First-principles data

Formula, Case, Functional, Remark, ΔH_rxn(298 K) [eV]
the reaction Ru(PF3)5(g) + 5 (CH3)3CNH2(g) → Ru(s) + 5 CH3CCH(g) + 5 HCN(g) + 5 PH3(g) + 15 HF(g), -, ωB97M(2) with measured sublimation enthalpies, the same calculation in ωB97M-V missed its lab check, 33.48
reaction 2 MoO2Cl2(g) → Mo(s) + MoCl4(g) + 2 O2(g), -, ωB97M(2) with measured sublimation enthalpies, the same calculation in ωB97M-V missed its lab check, 9.79
reaction Rh(CH2CHCH2)(CO)2(g) + 17/2 O3(g) → Rh(s) + 5 CO2(g) + 2 H2(g) + 17/2 O2(g) + 1/2 H2O(g), -, CCSD(T) with measured sublimation enthalpies, -, -32.21
the reaction Ir(acac)(CO)2(g) + 12 O3(g) → Ir(s) + 7 CO2(g) + 3/2 H2(g) + 12 O2(g) + 2 H2O(g), acac: acetylacetonate, ωB97M(2) with measured sublimation enthalpies, the same calculation in ωB97M-V missed its lab check, -47.82